DFT results

Q: What does DFT (PBEsol) give for hexagonal Ti$_{2}$RhPdGa$_{2}$ (space group No. 187)?
A: The incompressibility is 171 GPa.

Task: estimate the HSE06 hybrid DFT result for MoNi2Si2 (space group P4/mbm) (remark: doubtful: it includes the strain energy of another functional's geometry).
Answer: formation enthalpy -0.47 eV/atom

Task: estimate the DD-RSH-CAM result for monoclinic LiCuGa$_{2}$Se$_{2}$S$_{2}$ (space group No. 5) (+1.2% isotropic strain within the (010) plane).
Answer: calculated bandgap energy 3.10 eV

Task: estimate the HSE06 hybrid DFT result for tetragonal BaVNiP$_{2}$ (space group No. 119) (+0.8% isotropic strain within the (110) plane).
Answer: average DOS within approximately ±0.2 eV of the Fermi level 0.170 states/eV per atom, spin polarization ratio near the Fermi energy 52.19 % and maximum atom-resolved spin moment 1.631 μ_B

Q: What does HSE06 hybrid DFT give for cubic Cs$_{2}$NaIrCl$_{6}$ (space group No. 225) (+0.8% axial strain in the [110] direction)?
A: The calculated lowest direct band-gap energy E$_{dir}$ is 3.069 eV.

Task: estimate the AM05 result for beta-CuAlO$_{2}$.
Answer: calculated lowest direct band-gap energy E$_{dir}$ 0.508 eV

Task: estimate the PET-OMat-S (machine-learned potential) result for trigonal ScCu$_{2}$GaO$_{4}$ (space group No. 164) (+0.75% isotropic strain within the (0001) plane).
Answer: direction-averaged lattice contribution to the thermal conductivity at room temperature 11.18 W m⁻¹ K⁻¹, lattice thermal conductivity perpendicular to the c axis at room temperature 8.924 W m⁻¹ K⁻¹, lattice contribution to the c-axis thermal conductivity at room temperature 15.69 W m⁻¹ K⁻¹ and mean phonon thermal conductivity κ$_{ph}$ at room temperature, excluding phonon-isotope scattering 11.35 W m⁻¹ K⁻¹

Task: estimate the r2SCAN+D3(BJ) result for hexagonal Ba$_{5}$SrB$_{2}$P$_{2}$O$_{6}$ (space group No. 187) (remark: doubtful).
Answer: directionally averaged hole effective mass (harmonic mean) 0.871 mₑ